formula	symmetry	case	functional	lowest zone-centre optic mode frequency (negative when imaginary) [cm-1]
AgCl4Cs5	I4/mmm, No. 139	+0.8% uniaxial strain along [001]	r2SCAN	15.37